First-principles data

Crystal; Symmetry; System; Theory; Average DOS within approximately ±0.4 eV of the Fermi level [states/eV per atom]
Mg5Zn; R32; Ga substituting for Zn, 1 in 8; SCAN+rVV10; 0.321
Ag3Cu2Al3; P3m1; neutral Cu-on-Al antisite (next to 3 Ag and 9 Al), 32-atom cell; DFT (r2SCAN); 0.288
MoP; P3m1; Pt_Mo, 1 in 18; hybrid DFT (HSE06); 0.277
SV2; P4/nmm; neutral Vac_S, 24-atom cell; HISS; 0.477